| formula | symmetry | method | remark | energy of mixing from Ir2Co4Pt and Ir2Co4Ni in the Imm2 structure [meV/atom] |
|---|---|---|---|---|
| Ir4Co8NiPt | C2 | vdW-DF2 | doubtful: it includes the strain energy of another functional's geometry | -1.891 |